[r2SCAN+D3(BJ)] tetragonal LaYBi [P4/nmm], Va_La (q = 0), 24-atom cell: near-Fermi-level density of states (DOS, window half-width ≈ 0.4 eV) = 0.961 states/eV per atom
[DFT-r2SCAN] tetragonal Hf₂Si [I4/mcm], Ta_Hf, 1 in 16: near-Fermi-level density of states (DOS, window half-width ≈ 0.4 eV) = 0.379 states/eV per atom
[optB88-vdW] LaRuIn5 [P4/mmm], neutral Ru vacancy, 28-atom cell: near-Fermi-level density of states (DOS, window half-width ≈ 0.4 eV) = 0.417 states/eV per atom
[r2SCAN+D3(BJ)] orthorhombic TaNb₂N₃ [Imm2]: near-Fermi-level density of states (DOS, window half-width ≈ 0.4 eV) = 0.097 states/eV per atom
[TM] La2RhNiB2N2 [P-4m2], neutral N vacancy, 32-atom cell: near-Fermi-level density of states (DOS, window half-width ≈ 0.4 eV) = 0.343 states/eV per atom
[TM] hexagonal IrAl₃ [P6₃/mmc]: near-Fermi-level density of states (DOS, window half-width ≈ 0.4 eV) = 0.227 states/eV per atom
[DFT-HSE06] tetragonal Cr₂Pd₉Sb [P4/mmm], Va_Pd (q = 0) (site 4 of 4), 24-atom cell: near-Fermi-level density of states (DOS, window half-width ≈ 0.4 eV) = 0.485 states/eV per atom, electron spin polarization in an energy window around E_F = 20.16 %, total spin magnetic moment of the cell = 14.46 Bohr magnetons, highest spin moment of any atom = 3.675 Bohr magnetons
[DFT-r2SCAN] orthorhombic La₃Pt₄Zn₂Cd₂ [Imm2]: near-Fermi-level density of states (DOS, window half-width ≈ 0.4 eV) = 0.505 states/eV per atom, excess enthalpy over a mechanical mixture of Immm La₃Pt₄Zn₄ and Immm La₃Pt₄Cd₄ = 13.18 meV per atom